Computed values

compound; symmetry; method; density of states within about 0.4 eV of the Fermi level [states/eV per atom]
AuPtCa₂; Fm-3m; r²SCAN+SOC; 0.463
SrPd2SnAs; Fmm2; DFT-PBEsol; 0.464